compound	symmetry	functional	nearest neighbours (Y–S) [Å]	nearest neighbours (Np–S) [Å]	nearest neighbours (Cs–S) [Å]
Cs3Y2NpS6	C2/m, No. 12	r2SCAN+rVV10	2.77	2.83	3.44